Computed values

Q: What does DFT-r2SCAN give for MgInGaF6 (P312)?
A: The average second-order on-site IFC of Mg atoms is 196 N/m, the average second-order on-site IFC of In atoms is 24 N/m, the average second-order on-site IFC of Ga atoms is 372 N/m and the average second-order on-site IFC of F atoms is 122 N/m.

Task: estimate the DFT-r2SCAN result for Ba2CaCu2ZnO6 (P4/mmm, no. 123) (at T = 300 K).
Answer: cutoff frequency for 50% of the phonon heat transport 71 cm^-1 and cutoff frequency for 90% of the phonon heat transport 299 cm^-1